Calculated properties

RPBE//r²SCAN+rVV10 predicts that the reaction Hf* + 4 F* + 4 H2(g) → Hf vacancy + HfH4(g) + 4 HF(g) at a top Hf atom (originally bonded to 6 F) on HfF₄ (100) (in-plane supercell area: 1.52 nm2) (remark: r2SCAN+rVV10 missed its lab check on which materials etch) has an overall reaction energy per atom removed of 9.74 eV. ωB97M-V//r²SCAN+rVV10 predicts that the reaction Ni* + 2 Cl* + SMe2(g) → Ni vacancy + NiCl2(SMe2)(g) at a top Ni atom (originally bonded to 5 Cl) on NiCl₂ (101̄4) (in-plane supercell area: 1.44 nm2) (remark: not checked against measurements) has an overall reaction energy per atom removed of 2.34 eV.